Simulation summary

formula, system, functional, remark, result
Au(111) at zero adsorbate coverage, "removal of one surface atom as Au(g), 0.87 nm² surface cell", rev-vdW-DF2//r2SCAN+rVV10, not checked against measurements; an upper bound, "removal energy (at the easiest site found, with any ligands taken from the surface) 4.09 eV"
prereaction complex for gas-phase formation of Rh(NH₂)₃ and HCl from Rh(NH₂)₂Cl and NH₃ by protonolysis, in the singlet electronic state, PW6B95-D3(BJ)//ωB97X-D3(BJ), not checked against measurements, enthalpy at 298 K relative to the separated reactants -59.5 kJ/mol